First-principles data

With GGA-PBEsol, we obtain for the (010) surface plane of intermetallic Sc5ZrRh6 [#65] (film 13.5 angstroms in thickness) a surface energy per unit area of 1.72 J/m². Calculations on the (100) surface plane of intermetallic Au3Ag [#139] (film 8.1 angstroms in thickness) with r²SCAN yield a surface energy per unit area of 1.06 J/m². Calculations on the (11-20) surface plane of WRuNiSi3 (tungsten ruthenium nickel silicide) [#160] (film 5.8 angstroms in thickness) with DFT-LDA (remark: doubtful: it includes the strain energy of another functional's geometry) yield a surface energy per unit area of 2.14 J/m². Calculations on the (11-20) surface of Y2SSeH2 [P-3m1] (5.6 Å film) with SG4 (remark: doubtful: it includes the strain energy of another functional's geometry) yield a surface energy per unit area of 1.23 J/m². With optB88-vdW, we obtain for the (110) surface plane of intermetallic Mg2Sc2Pd [#139] (film 9.2 angstroms in thickness) (remark: doubtful: it includes the strain energy of another functional's geometry) a surface energy per unit area of 1.19 J/m². With BEEF-vdW, we obtain for the (0001) surface plane of intermetallic TiZn6 [#166] (film 20.7 angstroms in thickness) (remark: doubtful: it includes the strain energy of another functional's geometry) a surface energy per unit area of 1.07 J/m². With MACE-MPA-0 (machine-learned potential), we obtain for the (11-20) surface of PtFeO2 [R-3m] (5.6 Å film) a surface energy per unit area of 0.86 J/m². Calculations on the (100) surface plane of intermetallic ZrTiSn [#139] (film 7.9 angstroms in thickness) with DFT-LDA (remark: doubtful: it includes the strain energy of another functional's geometry) yield a surface energy per unit area of 2.17 J/m². Calculations on the (100) surface of Cd4ZnSeTe4 [I-4m2] (4.5 Å film) with GGA-PBEsol yield a surface energy per unit area of 0.25 J/m². Calculations on the (11-20) surface plane of BaSiF6 [#166] (film 14.4 angstroms in thickness) with GGA-PBEsol yield a surface energy per unit area of 0.25 J/m². Calculations on the (10-10) surface plane of Li3LaAs2 (lithium lanthanum arsenide) [#164] (film 14.9 angstroms in thickness) with r²SCAN yield a surface energy per unit area of 1.15 J/m². With GGA-PBEsol, we obtain for the (100) surface of Zr2CoGe [P21/m] (10.1 Å film) a surface energy per unit area of 1.58 J/m². Calculations on the (11-20) surface plane of ZnSe (zinc selenide) [#160] (film 10.0 angstroms in thickness) with optB88-vdW (remark: doubtful: it includes the strain energy of another functional's geometry) yield a surface energy per unit area of 0.54 J/m². Measurements on ZnSe (F-43m) find a surface energy of 0.6 J/m² ((110) face, fracture energy, fracture experiments). With SOGGA, we obtain for the (001) surface plane of intermetallic Mg2PdAu8 [#12] (film 18.6 angstroms in thickness) (remark: doubtful: it includes the strain energy of another functional's geometry) a surface energy per unit area of 1.41 J/m². Calculations on the (11-20) surface plane of intermetallic NiAgCu2Al6 [#156] (film 6.2 angstroms in thickness) with DFT-LDA (remark: doubtful: it includes the strain energy of another functional's geometry) yield a surface energy per unit area of 1.47 J/m². With HSE, we obtain for the (001) surface plane of TlTaF6 (thallium tantalum fluoride) [#225] (film 9.4 angstroms in thickness) a surface energy per unit area of 0.05 J/m².